| Compound | Symmetry | System | Functional | Remark | Result | observed |
|---|---|---|---|---|---|---|
| ordered Sr₀.₅Ca₀.₅Te | P4/mmm | (110)-oriented surface, slab thickness = 19.4 Å | MACE-MPA-0 (machine-learned potential) | - | surface energy γ 0.29 J/m2 | - |
| NbLuO₄ | P2/c | neutral vacancy on the Nb sublattice, 24-atom supercell | r2SCAN meta-GGA | - | average outward displacement of the defect's nearest neighbors 0.178 Å; maximum host-atom displacement 0.204 Å | - |
| ordered HgS₀.₂Se₀.₄Te₀.₄ | R3m | (112̄0)-oriented surface, slab thickness = 6.6 Å | PET-OMAD-S+D3(BJ) (machine-learned potential) | - | surface energy γ 0.39 J/m2 | - |
| WSSe | - | neutral W vacancy in a sheet, 36-atom cell | DFT (PBE) | doubtful | conduction band minimum below the vacuum level 5.39 eV | - |
| Ge3Si3N8 | Cc | B substituting for Ge (site 1 of 3), 1 in 6 | DFT (PBEsol) | - | cell parameter a 7.868 Å; lattice parameter b 13.76 Å; unit-cell parameter c 5.682 Å; average of the 4 shortest interatomic distances from the doping site 1.606 Å; change in cell volume per atom -4.223 % | - |
| PdPtFe₂ | Pmmm | - | PW91 | - | net spin moment 1.61 Bohr magnetons per atom | - |
| Li2PtH4 | I4/mmm | neutral H vacancy, 28-atom cell | LAK | - | net spin magnetic moment per cell 1 Bohr magnetons; largest single-site spin moment (m_max) 0.328 Bohr magnetons | - |
| CaHCl | P6₃/mmc | (112̄0)-oriented surface, slab thickness = 7.7 Å | PW91 | - | ionization potential 4.86 eV | - |
| ZnGeN₂ | R3m | - | PET-OMat-S+D3(BJ) (machine-learned potential) | - | G_VRH 79.05 GPa; Hill Young's modulus EH 201.5 GPa; elastic tensor component C11 274.6 GPa; elastic tensor component C12 99.52 GPa; elastic tensor component C13 72.65 GPa; elastic tensor component C33 301.4 GPa | - |
| Ga₂Hf | I4₁/amd | (001)-oriented surface, slab thickness = 12.6 Å | vdW-DF-C09 | - | theoretical energy band gap 0.00 eV | - |
| MnLiAs | P4/nmm | (100)-oriented surface, slab thickness = 3.8 Å | DFT (PBE) | not the ground state; doubtful: it includes the strain energy of another functional's geometry | surface energy γ 0.71 J/m2 | - |
| CaCl₂ | - | film with its surfaces parallel to the (001) planes, about 10 Å thick, with strontium in place of the outermost calcium | DFT (PBEsol) | - | conduction band minimum below the vacuum level 1.50 eV | - |
| Pt2SSeTe2 | P3m1 | - | PET-OMat-S (machine-learned potential) | - | G_VRH 32.12 GPa; Hill Young's modulus EH 79.00 GPa; elastic tensor component C11 146.7 GPa; elastic tensor component C12 47.01 GPa; elastic tensor component C13 26.68 GPa; elastic tensor component C33 40.28 GPa | - |
| GeSe2 | C2/c | - | rev-vdW-DF2 | - | theoretical energy band gap 0.97 eV | GeSe2 (amorphous): optical gap = 2.24 eV (298 K, approximate) |
| TaHfC₂ | P4/mmm | N dopant on a C site (next to 2 Hf and 4 Ta), 25% N doping | BLYP | - | DOS within ~0.4 eV of EF 0.308 states/eV per atom | - |
| SnSSe | Imma | neutral Sn interstitial, 24-atom cell | r2SCAN meta-GGA | - | maximum host-atom displacement 0.129 Å | - |
| Nb₂CN | Imm2 | (100)-oriented surface, slab thickness = 7.5 Å | DFT (PBE) | - | average nearest-neighbour interatomic distance 2.141 Å; film thickness (nucleus to nucleus) 5.798 Å; shortest nearest-neighbor distance 2.019 Å | - |
| ordered InAs₀.₇₅Sb₀.₂₅ | Cm | neutral Sb antisite on the As site (site 2 of 4), 32-atom supercell | DFT (PBEsol) | - | theoretical HOMO-LUMO gap 0.000 eV | - |
| Hf3SnSi2Ge2O16 | Pmm2 | - | MACE-MPA-0 (machine-learned potential) | - | bulk modulus K 213 GPa | - |
| Sn₄CuAu₃ | C2/m | - | DFT (PBE) | - | DOS within ~0.2 eV of EF 0.345 states/eV per atom | - |
| NbTiC₂ | R3̄m | - | PET-OMAD-S (machine-learned potential) | - | mean atomic volume 10.5 Å3/atom | - |
| Zn4Ge2SnSiN8 | P1 | - | MACE-MPA-0 (machine-learned potential) | - | mean atomic volume 12.0 Å3/atom | - |
| Cs2AgBiBr6 | Fm-3m | - | rSCAN | doubtful: it includes the strain energy of another functional's geometry | ΔEf -1.39 eV per atom | - |
| GeSi₂ | P3m1 | P dopant on a Si site (next to 4 Si), site fraction 1/36 | DFT (PBE) | doubtful: it includes the strain energy of another functional's geometry | substitution energy E_sub 0.40 eV | - |